{"formula": "2D heterojunction of monolayer GaSe and polar α-In2Se3-structured monolayer In2Te3", "case": "commensurate 2×2/√3×√3 heterobilayer, twist angle 30°, strain applied to the polar layer, whose dipole points at GaSe on its 4-fold coordinated face", "xc": "rev-vdW-DF2 with spin-orbit coupling", "remark": "not checked against measurements", "valence band maximum relative to the vacuum above, at Γ in the supercell's folded zone [eV]": -4.722, "projected weight of the highest-energy valence band state on layer 1 from the bottom [%]": 100, "projected weight of the highest-energy valence band state on layer 2 from the bottom [%]": 0.00, "E_CBM at the supercell Γ point with the upper vacuum level set to zero [eV]": -4.358, "CBM weight on layer 1 from the bottom [%]": 55, "CBM weight on layer 2 from the bottom [%]": 45}
{"formula": "cubic diamond (carbon)", "case": "Nb substitutional, charge -1, spin 1, about Td symmetry, nucleus: Nb with 12 C at 1.90 to 2.59 Å, part of the defect and with the most spin", "xc": "PBEsol on HSE06 geometries", "remark": "transition-metal guests' couplings missed their lab check; much of the isotropic part may be the PAW potential's error; the PAW potential put a test molecule's isotropic part far off; the orbital term is left out, and may be large", "⁹³Nb isotropic hyperfine coupling constant [MHz]": -38.2}
{"formula": "reaction Co(iPr-amd)2(g) + 2 BH3(g) → Co(s) + 2 BH2N(C(CH3)(NCH(CH3)2))(CH(CH3)2)(g) + H2(g)", "case": "iPr-amd: N,N'-diisopropylacetamidinate", "xc": "ωB97M-V with measured sublimation enthalpies", "remark": "this method missed its lab check", "reaction enthalpy at 298 K [eV]": -3.95}
{"formula": "α-aluminium oxide", "sg": "R-3c, #167", "case": "As substitutional on O, spin magnetic moments of 1 and 0 μB in charge states 0 and -1, respectively", "xc": "DD-r2SCAN", "remark": "such values missed their lab check", "E_em for electron capture at q = 0 (vertical, if radiative) [eV]": 3.19, "vertical optical transition energy for electron ionization at q = -1 [eV]": 5.64, "vertical PL energy, valence band hole captured by the defect at q = -1 [eV]": 4.51, "Franck-Condon photoionization energy for hole release from charge 0 [eV]": 6.96}
{"formula": "bare Cu2O (111) substrate", "case": "surface Cu atom (bonded to O, and to N of the adsorbate; 0.3 Å below the adsorbate-free surface's top heavy atom) beside intact adsorbed SiMe3(NMe2), adsorbate coverage of 0.81 per nm²", "xc": "PBEsol ΔSCF on r2SCAN+rVV10 geometries", "remark": "its lab check passed, but had no case like this; another termination may be more stable; the surface is metastable, as it has a lower form; less sure for a transition metal in a compound", "Cu 2p3/2 binding energy shift relative to the substrate peak [eV]": 0.30}
{"formula": "hexagonal La2O3", "sg": "P-3m1", "case": "Al on La's site next to Si on La's site, charge -1, C1 symmetry, local vibrational mode: the 6th highest of 7, mainly a stretch of O-Al", "xc": "DFT (r2SCAN)", "remark": "its lab check passed, but had no case like this; the structure may be metastable in r2SCAN", "harmonic frequency [cm-1]": 609, "harmonic wavenumber after ¹⁶O → ¹⁸O isotopic substitution of one oxygen atom 1.82 Å from the defect's aluminum [cm-1]": 597}
{"formula": "isolated Co atom adsorbed at the B-type ledge of Ru(0001) (triangular microfacet geometry)", "xc": "DFT-PBEsol", "remark": "the same calculation in r2SCAN+rVV10 missed its lab check on metal adatoms", "adsorption energy at the step foot, relative to the free atom (negative = bound) [eV]": -5.307}
{"formula": "3C-SiC", "sg": "F-43m", "case": "vanadium (V, which isn't a vacancy) on Si's site, in its lowest form at each charge", "xc": "DD-r2SCAN", "remark": "not checked against measurements", "acceptor ionization energy (−/0) [eV]": 2.18, "∂(ε(0/-1) − E_VBM)/∂P [meV/GPa]": 16, "pressure coefficient of the depth of the (0/-1) charge transition level below the conduction band edge [meV/GPa]": -18}
{"formula": "zinc-blende InP", "sg": "F-43m", "case": "interstitial Al, charge +2, 1 unpaired electron, no free-carrier scattering, 1e20 defects/cm³", "xc": "HSE06 (partly with r2SCAN force constants) + T-matrix and Boltzmann transport", "remark": "the same calculation in r2SCAN missed its lab check on dopants that give free carriers; the defect's scattering is probably a little low; leaves out scattering by the defect's spin or reorientation", "mean inverse phonon lifetime at 0.5 THz from defect-induced force-constant changes alone [ns⁻¹]": 0.0084, "mean inverse phonon lifetime at 1 THz from defect-induced force-constant changes alone [ns⁻¹]": 0.40, "mean inverse phonon lifetime at 1.5 THz from defect-induced force-constant changes alone [ns⁻¹]": 12, "mean inverse phonon lifetime at 2 THz from defect-induced force-constant changes alone [ns⁻¹]": 65, "mean inverse phonon lifetime at 3 THz from defect-induced force-constant changes alone [ns⁻¹]": 71}
{"formula": "HfSiO4 (hafnium orthosilicate)", "sg": "I41/amd, #141", "case": "Pt substitutional on Si", "xc": "DD-RSH-CAM", "remark": "spin-orbit coupling matters here, and is left out; less sure for a partly filled d or f shell; a charge may not be stable", "transition level ε(3−/2−) measured from the VBM [eV]": 6.30, "transition level ε(3−/2−) measured down from the CBM [eV]": 2.59, "transition level ε(4−/3−) measured from the VBM [eV]": 6.46, "transition level ε(4−/3−) measured down from the CBM [eV]": 2.43}
{"formula": "atomic oxygen adsorbed on the Al-terminated (100) surface of RuAl with 11.2 preadsorbed CO per nm²", "case": "1.07 nm² surface supercell", "xc": "rev-vdW-DF2", "remark": "this method missed its lab check on clean surfaces; the layer rearranges into a higher form than its reference, and a lower one may exist", "E_f (vs. H2O(g), H2(g)) [eV]": 0.03, "change in adsorbate binding energy from the clean surface (positive = weakened, negative = strengthened) [eV]": 1.14}
{"formula": "the gas-phase addition MoOCl3 + N2H4 → Mo(NH2NH)(OH)Cl3", "xc": "transition-state theory with Eckart tunneling on PBE0-D3(BJ)//ωB97X-D3(BJ)", "remark": "not checked against measurements; may be far slower at low pressure; the pair may be trapped as a complex", "log10 of the high-pressure-limit rate constant (cm³ molecule⁻¹ s⁻¹) at 100 °C": -19.5, "log10 of the high-pressure-limit rate constant (cm³ molecule⁻¹ s⁻¹) at 200 °C": -18.8, "log10 of the high-pressure-limit rate constant (cm³ molecule⁻¹ s⁻¹) at 300 °C": -18.2, "log10 of the high-pressure-limit rate constant (cm³ molecule⁻¹ s⁻¹) at 400 °C": -17.8}
{"formula": "F-terminated m-ZrO2(-111) (18.0 F nm⁻²)", "case": "reaction Zr(OiPr)* + F* + iPrOH(g) → Zr(OiPr)2* + HF(g) at a top Zr atom (originally bonded to 6 F; already out on the surface, 6.4 Å from its lattice site), 1.33 nm² supercell with the surface rebuilt", "xc": "r2SCAN+rVV10", "remark": "not checked against measurements; includes a rearrangement of the surface; the last uptake includes an O atom's return to its site; the surface has many rebuilt forms, and lower ones may exist; the surface is metastable, as it has a lower form", "ligand uptake energy (negative = exothermic) [eV]": -0.06}
{"formula": "2H-aluminium nitride", "case": "Li–Ti defect pair (Li_Al–Ti_Al), charge -2, spin 1/2, about Cs symmetry, nucleus: Al with 4 N at 1.86 to 1.92 Å, 3.26 Å from the atom with the most spin, mean of 2 alike", "xc": "r2SCAN on HSE06 geometries", "²⁷Al nuclear quadrupole coupling constant (NQCC) [MHz]": -3.74, "net unpaired spin inside the atomic Voronoi polyhedron [electrons]": 0.007}
{"formula": "Al3Ru2", "sg": "I4/mmm, #139", "case": "S_i migration, along the fastest axis, which lies in the (001) plane, S2 pressure of 1 bar, dilute-solution approximation, ignoring compound phases", "xc": "PBEsol + harmonic transition-state theory on rescaled r2SCAN geometries and vibrations", "remark": "not checked against measurements", "base-10 logarithm of the permeability in atoms per meter per second at 100 °C": -29.5, "base-10 logarithm of the permeability in atoms per meter per second at 400 °C": -8.9, "base-10 logarithm of the permeability in atoms per meter per second at 800 °C": 0.7}
{"formula": "amorphous In-Ga-Zn-O (In:Ga:Zn = 5:1:6)", "case": "O atom (bonded to 4 In; to 3 In without the defect; 3.64 Å from the defect) at interstitial H (charge +1; as a hydroxyl; nearest metals In at 2.6 Å, In at 2.7 Å, In at 2.7 Å, Zn at 2.9 Å and Ga at 2.9 Å)", "xc": "HSE06 on r2SCAN geometries", "remark": "such values missed their lab check; a learned potential made the glass; includes a lasting rearrangement of the glass; the sign means little, as η is near 1", "¹⁷O QCC (C_Q) [MHz]": 2.62}
{"formula": "isolated Ir adatom at an Co-alloyed A-type step edge on Ir(111) (Co in alternate edge sites)", "xc": "transition-state theory on RPBE with PBEsol's prefactor", "remark": "the same calculation in r2SCAN+rVV10 missed its lab check on barriers; the adatom is metastable, as it's lower once it enters or rearranges the surface; the added element's arrangement is assumed; the prefactor is assumed, and may be tenfold off", "exchange rate per path for step descent at 25 °C [s⁻¹]": 5e+08, "exchange rate per path for step descent at 100 °C [s⁻¹]": 2.8e+09, "exchange rate per path for step descent at 250 °C [s⁻¹]": 2e+10}
{"formula": "diamond cubic elemental silicon", "sg": "Fd-3m, #227", "case": "Ga–Pt defect pair (Ga_Si–Pt_Si), charge-state-specific ground-state geometry", "xc": "hybrid DFT (HSE06)", "lowest of the three principal elastic dipole components, charge +1, Fermi level pinned to the VBM (positive = lattice dilation) [eV]": 0.3, "intermediate principal value of the elastic dipole tensor (positive = expansive) for charge state +1, Fermi level at the VBM [eV]": 1.8, "largest elastic dipole eigenvalue at charge +1, Fermi energy at the valence-band maximum (positive if the lattice expands) [eV]": 1.8}
{"formula": "monoclinic ZrO2", "sg": "P21/c", "case": "N on O's site, on the O site with 3 Zr neighbours at a mean 2.09 Å, net spin 1 μB at charge +4 and 0 μB at charge +3, in a metastable form at charge +3", "xc": "DD-r2SCAN", "remark": "it has rearranged away from the named sites; one charge is never the lowest (negative U); such values missed their lab check", "relaxation energy in charge state +4, from the equilibrium geometry of charge state +3 [eV]": 1.80, "Huang–Rhys factor for lattice relaxation after the charge-state change +3 → +4, evaluated in charge state +4": 45, "effective mode energy in charge state +4, one-dimensional +4/+3 configuration coordinate [meV]": 37, "relaxation energy in charge state +3, from the equilibrium geometry of charge state +4 [eV]": 1.81, "Huang–Rhys factor for lattice relaxation after the charge-state change +4 → +3, evaluated in charge state +3": 32, "effective mode energy in charge state +3, one-dimensional +4/+3 configuration coordinate [meV]": 54}
{"formula": "adsorbate-free cubic-phase TaN(100) with structural distortion", "case": "surface Ta atom (bonded to 5 N, and to O of the adsorbate; 0.4 Å below the adsorbate-free surface's top heavy atom) beside reacted SiMe3(OMe) (split into C3H9Si (on N) and CH3O (on Ta)), adsorbate coverage of 0.65 per nm²", "xc": "r2SCAN on r2SCAN+rVV10 geometries", "remark": "the thin slab distorts; the surface is metastable, as it has a lower form; other products may be lower", "initial-state Bader charge of Ta (no core hole) [e]": 2.04, "Bader charge of Ta with the core hole (hole charge included) [e]": 1.56}
{"formula": "amorphous InGaZnO4 surface model (OH coverage = 6.9 nm⁻²)", "case": "band of the Ga-O stretch of OH bonded to Ga and Mo (one mode per cell) at the reacting site after the step O-H* + MoO2Cl2 → O-MoO2Cl* + HCl, 1.2 nm² supercell", "xc": "r2SCAN+rVV10", "remark": "not checked against measurements; one small patch, and a learned potential made the glass; the product may have lower forms", "infrared intensity per cell for polarization perpendicular to the surface [km/mol]": 16}
{"formula": "zinc-blende ZnSe", "case": "Li substitutional on Zn, charge -1, Td symmetry, local vibrational mode: the only one, 3-fold degenerate", "xc": "RPBE at r2SCAN's lattice", "harmonic frequency calculated in the 64-atom host supercell with one k-point [cm-1]": 406}
{"formula": "interstitial H in non-crystalline Ga-Zn oxide of metal ratio Ga:Zn = 2:1", "xc": "DD-PBE0 + transition-state theory with r2SCAN prefactors", "remark": "a learned potential made the glass; the activation energy is too high, to judge by measurements", "σ(E_a) of the defect diffusivity across samples, q = +1, T = 100–400 °C [eV]": 0.16}
{"formula": "gaseous TaCl3(OiPr)2", "case": "name: trichlorodiisopropoxotantalum", "xc": "ωB97X-D3(BJ)", "zero-point vibrational energy [eV]": 5.498}
{"formula": "amorphous In-Ga-Zn oxide (In:Ga:Zn = 3:1:1)", "case": "In atom (with a share of the trapped electrons; neighbours O at 2.08, 2.14, 2.23 and 2.28 Å; nearest metal In at 2.76 Å; 2.11 Å from the defect) at an O vacancy with one H 3.6 Å away (charge -1; as H on metal; the missing O was bonded to 2 In and 1 Zn; the metals nearest to the vacant site are In at 1.6 Å, In at 2.1 Å, In at 2.2 Å, Zn at 2.6 Å and Zn at 3.1 Å)", "xc": "DFT (r2SCAN)", "remark": "such values missed their lab check, which had only other elements; a learned potential made the glass; it may ionize in a larger cell; metals trap two of the electrons, and in HSE06 such forms are almost never as stable as charge +1", "C_Q(¹¹⁵In) [MHz]": -241, "quadrupolar asymmetry": 0.07}
{"formula": "amorphous oxide of In and Zn in the atomic ratio 2:1", "case": "In atom (bonded to 6 O; 3.00 Å from the defect) at an O vacancy with one H 3.1 Å away (charge -1; as H on metal; the missing O was bonded to 3 In; the metals nearest to the vacant site are In at 1.5 Å, In at 2.1 Å, In at 2.4 Å, Zn at 2.4 Å and In at 3.6 Å)", "xc": "LAK on r2SCAN geometries", "remark": "such values missed their lab check, which had only other elements; a learned potential made the glass; it may ionize in a larger cell; metals trap two of the electrons, and in HSE06 such forms are almost never as stable as charge +1; includes a lasting rearrangement of the glass", "C_Q(¹¹⁵In) [MHz]": -205}
{"formula": "monoclinic gallia", "case": "C–Li defect pair (C_O–Li_Ga), charge +1, spin 1/2, on the Ga site with 6 O at a mean 2.00 Å and the O site with 4 Ga at a mean 2.01 Å, about Cs symmetry, nucleus: O with 1 C at 1.39 Å and 1 Ga at 1.90 Å, 1.39 Å from the atom with the most spin, mean of 2 alike", "xc": "hybrid DFT (HSE06)", "remark": "this charge is never the stable one", "smallest-magnitude principal value of the ¹⁷O hyperfine tensor [MHz]": -6.17, "¹⁷O HFC principal value A_ii (second largest in magnitude) [MHz]": -8.40, "largest-magnitude principal value of the ¹⁷O hyperfine tensor [MHz]": -55.5, "core-polarisation term of the isotropic ¹⁷O HFCC [MHz]": 11.3}
{"formula": "amorphous In-Ga-Zn-O (In:Ga:Zn = 2:3:1)", "case": "In atom (bonded to 5 O and 1 H; to 6 O without the defect; 2.16 Å from the defect) at an O vacancy holding two H (charge +2; as one H on metal and a hydroxyl; the missing O was bonded to 1 In, 2 Ga and 1 Zn; nearest metals Ga at 1.8 Å, Ga at 2.3 Å, In at 2.4 Å, Zn at 2.8 Å and Ga at 3.4 Å)", "xc": "LAK on r2SCAN geometries", "remark": "such values missed their lab check, which had only other elements; a learned potential made the glass", "C_Q(¹¹⁵In) [MHz]": 266}
{"formula": "gaseous MeSH", "case": "name: methanethiol", "xc": "G0W0@ωB97X-D3(BJ)//ωB97X-D3(BJ)", "ionization energy of occupied level 1, counted from the highest, degenerate levels grouped [eV]": 9.5, "ionization energy of occupied level 2, counted from the highest, degenerate levels grouped [eV]": 12.2, "ionization energy of occupied level 3, counted from the highest, degenerate levels grouped [eV]": 13.9, "ionization energy of occupied level 4, counted from the highest, degenerate levels grouped [eV]": 15.3, "ionization energy of occupied level 5, counted from the highest, degenerate levels grouped [eV]": 15.7}
{"formula": "amorphous In-Ga-Zn-O (In:Ga:Zn = 3:2:1)", "case": "In atom (with a share of the trapped electrons; neighbours O at 2.11, 2.17, 2.20 and 2.31 Å; nearest metal Ga at 2.64 Å; 1.86 Å from the defect) at an O vacancy with one H 2.9 Å away (charge -1; as H on metal; the missing O was bonded to 1 In, 1 Ga and 2 Zn; the metals nearest to the vacant site are Ga at 1.7 Å, In at 1.9 Å, Zn at 2.2 Å, Zn at 2.3 Å and In at 3.6 Å)", "xc": "HSE06 ΔSCF on r2SCAN geometries", "remark": "not checked against measurements; a learned potential made the glass; it may ionize in a larger cell; metals trap two of the electrons, and in HSE06 such forms are almost never as stable as charge +1; without the cell's charged background, about 0.2 eV higher per unit of positive charge", "In 3d core-level binding energy shift relative to the In average in the defect-free film [eV]": -0.02}
{"formula": "interstitial H in non-crystalline In-Hf oxide of metal ratio In:Hf = 5:1", "case": "q = -1, O–H group with O–In = 2.10, 2.34 Å, O–Hf = 2.45 Å, H···O = 1.69 Å to the next O", "xc": "DFT (r2SCAN)", "remark": "a learned potential made the glass; this method's wavenumbers just missed their lab check", "ω(O-H), harmonic stretch [cm-1]": 3236, "R_O-H [Å]": 0.987, "Bader charge of H [e]": 0.61}
{"formula": "bixbyite indium sesquioxide", "sg": "Ia-3, #206", "case": "Al–N defect pair (Al_In–N_O), charge 0, spin 1/2, on the In site with 6 O at a mean 2.18 Å, about C1 symmetry, nucleus: Al with 5 O at 1.96 to 2.02 Å and 1 N at 2.01 Å, part of the defect, 2.01 Å from the atom with the most spin", "xc": "DD-PBE0 on HSE06 geometries", "remark": "the isotropic part lacks core polarization", "isotropic component of the aluminum-27 hyperfine interaction [MHz]": -26.4, "²⁷Al dipolar hyperfine coupling b (A_∥ = a_iso + 2b) [MHz]": 0.61}